DFT results

formula & space group & system & theory & remark & result & experiment \\
\hline
NiS2 & - & film, in (100) orientation,, roughly 9 Å in thickness, outermost S sites occupied by O & SOGGA & - & mean density of states in a window of roughly ±0.2 eV centred on EF 0.626 states/eV per atom & - \\
Cd3Hg2Te5 & Imm2 & (100) surface, 6.9 Å film & HSE06 hybrid DFT & - & VBM depth below vacuum 5.6 eV & - \\
CrSi (101) & #129 & t_film = 10.3 Å & DFT-LDA & - & work function φ 4.9 eV & CrSi (P213): work function = 3.47 eV (298 K) \\
Y2CdSe4 & #141 & point defect Bi_{Se}, on 1 of 16 sublattice sites & HSE06 hybrid DFT & - & theoretical E_gap (HOMO-LUMO) 0.000 eV & - \\
Ca2MgS3 & P-3m1 & - & DFT (PBEsol) & - & elastic modulus C13 40.91 GPa; elastic modulus C33 118.5 GPa; elastic modulus C44 47.71 GPa; VRH Poisson's ratio 0.236; longitudinal wave speed cL in a polycrystal 6.759 km s⁻¹; S-wave velocity of the polycrystalline material 3.973 km s⁻¹ & - \\
Sc4O5 & I4/m & (001) surface, 4.3 Å film & DFT (PBEsol) & - & mean density of states in a window of roughly ±0.2 eV centred on EF 0.579 states/eV per atom & - \\
Zr6IrTe2 & #157 & - & r2SCAN+SOC & - & mean density of states in a window of roughly ±0.4 eV centred on EF 0.631 states/eV per atom & - \\
Ta2RuNiSi2 & R3m & neutral Ta vacancy (next to 1 Ni and 3 Ru), 24-atom cell & MS1 & doubtful: the moment doesn't fit the electron count, so bands are partly filled on this k-mesh & cell spin magnetic moment 0.795 μ_B; maximum atom-resolved spin moment 0.156 μ_B & - \\
RhB (10-10) & #194 & t_film = 8.7 Å & r2SCAN+rVV10 & - & work function φ 4.4 eV & - \\
CaZnSe2 & #65 & - & WC & - & highest Gamma-point phonon wavenumber of the calculated cell 248.5 1/cm & - \\
Zr6CuAs2 & - & film, in (10-10) orientation,, thickness t ≈ 13 Å (ordered-cell indices), Ti substitution at the outermost Zr sites & DFT (PBEsol) & - & magnetic moment 0.1 μB per atom & - \\
Co2PtCu4Al3 & #156 & neutral point defect Va_{Co} (11-fold site), relative to the pure elements, supercell of 30 atoms & DFT (PBEsol) & - & E_form -0.3 eV & - \\
HfPd2P2 (11-20) & #164 & t_film = 5.8 Å & PET-MAD-S 1.6 (machine-learned potential) & - & surface energy γ 1.3 J m⁻² & - \\
GeSiO4 (010) & #7 & t_film = 14.2 Å & r2SCAN meta-GGA & - & theoretical energy band gap 3.5 eV & - \\
Ti3Rh4Au & R-3m & (10-10) surface, 5.0 Å film & r2SCAN meta-GGA & - & average nearest-neighbor distance 2.415 Å; film thickness measured between the outermost atomic centers 4.189 Å; smallest interatomic separation 2.261 Å & - \\
TiIr & #63 & - & r2SCAN meta-GGA & - & a 6.897 Å; b lattice parameter 8.191 Å; unit cell dimension c 4.207 Å; density 13.42 g/cm3; average nearest-neighbor distance 2.645 Å; smallest interatomic separation 2.635 Å & - \\
Sr2SnO4 & P42/ncm & V substituting for Sn, 1 in 4 & DFT (PBEsol) & - & cell spin magnetic moment 1 μ_B; maximum atom-resolved spin moment 0.800 μ_B & - \\
HfTi7N8 & #65 & - & SOGGA & - & mean density of states in a window of roughly ±0.4 eV centred on EF 0.418 states/eV per atom & - \\
Ca2Pt2Ge & Fdd2 & - & DFT (PBEsol) & - & lowest optical-branch frequency at the BZ center (negative for an imaginary mode) 59.83 1/cm & - \\
Sc3Ag2Ga4 & #12 & - & BEEF-vdW & doubtful: it includes the strain energy of another functional's geometry & formation enthalpy -0.4 eV per atom & - \\
L12 ZrAl3 & Pm-3m & V substituting for Zr, 1 in 8 & r2SCAN meta-GGA & - & a 4.061 Å; average of the 12 shortest interatomic distances from the doping site 2.816 Å; ΔV_atom/V_atom -1.770 % & - \\
Cr3GaN & #166 & point defect Cd_{Ga}, on 1 of 7 sublattice sites & HSE06 hybrid DFT & - & substitutional energy 1.6 eV & - \\
UPb2 & Cmmm & (100) surface, 4.5 Å film & r2SCAN meta-GGA & doubtful: it includes the strain energy of another functional's geometry & surface energy γ 0.8 J m⁻² & - \\
SrBeSbH (11-20) & #156 & t_film = 4.2 Å & MS-PBEl & doubtful: it includes the strain energy of another functional's geometry & surface energy γ 0.6 J m⁻² & - \\
GaB2P3 & #8 & neutral point defect Va_{B} (site 4 of 4), relative to the pure elements, supercell of 24 atoms & SOGGA & doubtful: the cell, or its vacuum, may be too small for this result & E_form 2.1 eV & - \\
Ir2ZnGa & #123 & neutral point defect Va_{Ga}, relative to the pure elements, supercell of 32 atoms & MACE-MPA-0 (machine-learned potential) & - & E_form 2.7 eV & - \\
CaSnBr4 & #12 & neutral point defect O_{i}, relative to the pure elements, supercell of 36 atoms & HSE06 hybrid DFT & doubtful: it includes the strain energy of another functional's geometry & E_form 0.5 eV & - \\
Zr4TeSe3 & #25 & - & SevenNet-0 (machine-learned potential) & - & formation enthalpy -1.1 eV per atom & - \\
MgPb2I6 & C2/m & sheet, 3 layers & HSE06+D3 & - & electron affinity 3.4 eV & - \\
Pb2Sb2O4ICl & Amm2 & - & PBE0 & - & VRH shear modulus G 20.11 GPa; E_Hill 50.60 GPa; highest Gamma-point phonon wavenumber of the calculated cell 579.6 1/cm; enthalpy of mixing ΔH_mix from the Cmcm end members PbSbO2I and PbSbO2Cl 14.50 meV/atom; VRH Poisson's ratio 0.258; longitudinal wave speed cL in a polycrystal 2.974 km s⁻¹ & - \\
RhCu6Ag2 & #44 & - & r2SCAN meta-GGA & - & formation enthalpy 0.1 eV per atom & - \\
CsB3H8 & #63 & neutral point defect Va_{B} (5-fold site), 72 atoms/cell & HSE06 hybrid DFT & doubtful & theoretical largest eigenvalue gap in the neighborhood of the Fermi level 2.266 eV & - \\